At the DFT-r2SCAN level, NbCo3Al2 (P4/mmm) shows a heat of formation of -0.37 eV atom⁻¹.
According to DFT-HSE06, Na2H4InO4I (P4/nmm) has a heat of formation of -1.33 eV atom⁻¹.
According to DFT (LDA), InGaAl2N4 (C2/m) (remark: doubtful: it includes the strain energy of another functional's geometry) has a heat of formation of -0.78 eV atom⁻¹.
According to DFT-r2SCAN, Si7Ge2Sn5 (R3m) has a heat of formation of 0.14 eV atom⁻¹.
According to DFT-HSE06, Zr3TaC2 (C2/m) (remark: doubtful: it includes the strain energy of another functional's geometry) has a heat of formation of -0.71 eV atom⁻¹.
According to r²SCAN+rVV10, SrClI (C2/m) has a heat of formation of -2.53 eV atom⁻¹.
According to optB88-vdW, Sn3S3Se2Te (P3m1) (remark: doubtful: it includes the strain energy of another functional's geometry) has a heat of formation of -0.40 eV atom⁻¹.
At the PET-OMAD-S (machine-learned potential) level, Cs2TlI3 (Immm) shows a heat of formation of -1.33 eV atom⁻¹.
According to OFR2, ZrSnSe2Te2 (P-3m1) (remark: doubtful: it includes the strain energy of another functional's geometry) has a heat of formation of -0.72 eV atom⁻¹.
According to DFT-r2SCAN, Tl3CdBi (P21/m) (remark: doubtful: it includes the strain energy of another functional's geometry) has a heat of formation of 0.04 eV atom⁻¹.
At the DFT-PBEsol level, ZrTaCoNi3 (Cm) (Cm order with 33% unlike pairs) shows a heat of formation of -0.32 eV atom⁻¹.
According to DFT (LDA), BaSrZrTaO6 (P42/mmc) (remark: doubtful: it includes the strain energy of another functional's geometry) has a heat of formation of -3.68 eV atom⁻¹.
At the DFT-r2SCAN level, vanadium(V) sulfide (Pmmn) (remark: doubtful: it includes the strain energy of another functional's geometry) shows a heat of formation of -0.63 eV atom⁻¹.
At the DFT (LDA) level, Sc3InAlN5 (R3m) shows a heat of formation of -1.70 eV atom⁻¹.
According to DFT-HSE06, Ru4PdGa5 (P4/mmm) has a heat of formation of -0.55 eV atom⁻¹.
At the DFT-PBEsol level, Mo2SnB (R3m) shows a heat of formation of -0.15 eV atom⁻¹.